{"compound": "Rb₂TlRhCl₆", "space_group": "Fm3̄m, cubic", "method": "r²SCAN + SOC", "spin splitting of the valence band [meV]": 0.00, "valence-band spin-splitting strength α_v [eV Å]": 0.00, "CB spin splitting [meV]": 0.00, "spin-splitting strength α in the conduction band [eV Å]": 0.00}
{"compound": "vimsite (CaB₂O₂(OH)₄)", "method": "r²SCAN + SOC", "spin splitting of the valence band [meV]": 0.00, "valence-band spin-splitting strength α_v [eV Å]": 0.00, "CB spin splitting [meV]": 0.00, "spin-splitting strength α in the conduction band [eV Å]": 0.00}
{"compound": "Mg2CdAs2", "space_group": "P3m1", "method": "r²SCAN + SOC", "spin splitting of the valence band [meV]": 36, "CB spin splitting [meV]": 0.00, "spin-splitting strength α in the conduction band [eV Å]": 0.29}
{"compound": "La₆RuBr₁₀", "space_group": "P1̄, triclinic", "method": "r²SCAN + SOC", "spin splitting of the valence band [meV]": 0.00, "valence-band spin-splitting strength α_v [eV Å]": 0.00, "CB spin splitting [meV]": 0.00, "spin-splitting strength α in the conduction band [eV Å]": 0.00}
{"compound": "CsLi₂TlCl₆", "space_group": "Cm, monoclinic", "method": "r²SCAN + SOC", "spin splitting of the valence band [meV]": 0.00, "CB spin splitting [meV]": 0.00}
{"compound": "C₃H₅N₁₃O₂", "space_group": "C2/c, monoclinic", "method": "r²SCAN + SOC", "spin splitting of the valence band [meV]": 0.00, "valence-band spin-splitting strength α_v [eV Å]": 0.00, "CB spin splitting [meV]": 0.00, "spin-splitting strength α in the conduction band [eV Å]": 0.00}
{"compound": "C₁₃H₁₉NO₂", "space_group": "Cc, monoclinic", "method": "r²SCAN + SOC", "spin splitting of the valence band [meV]": 0.00, "CB spin splitting [meV]": 0.00}
{"compound": "K3Sc3HfS8", "space_group": "R-3m", "method": "r²SCAN + SOC", "spin splitting of the valence band [meV]": 0.00, "valence-band spin-splitting strength α_v [eV Å]": 0.00, "CB spin splitting [meV]": 0.00, "spin-splitting strength α in the conduction band [eV Å]": 0.00}